Within vdW-DF-cx, HfZrN2 [C2/m] is found to have a density of states within about 0.2 eV of the Fermi energy of 0.262 states/eV per atom.